DFT results

crystal, symmetry, case, theory, remark, result
wurtzite AlN, P63mc, "Hf on Al's site next to interstitial H, charge +1, spin 1/2, about Cs symmetry, nucleus: Al with 4 N at 1.88 to 1.90 Å, 3.91 Å from the atom with the most spin, mean of 2 alike", DD-PBE0 on HSE06 geometries, "this charge is never the stable one; the sign means little, as η is near 1", quadrupole coupling eQVzz/h of ²⁷Al 2.00 MHz
theta-Al2O3, -, "F replacing O next to an O vacancy (FO–VO), charge 0, spin 1/2, on the O site with 3 Al at a mean 1.83 Å and the O site with 3 Al at a mean 1.79 Å, about C1 symmetry, nucleus: Al with 3 O at 1.78 to 1.84 Å and 1 Al at 2.46 Å, 2.46 Å from the atom with the most spin", HSE06, -, quadrupole coupling eQVzz/h of ²⁷Al 13.1 MHz; field-gradient asymmetry η 0.72; net spin on the atom (in its Voronoi cell) 0.151 electrons; net s spin on the atom (in its PAW sphere) 0.029 electrons; net p spin on the atom (in its PAW sphere) 0.032 electrons; net d spin on the atom (in its PAW sphere) 0.012 electrons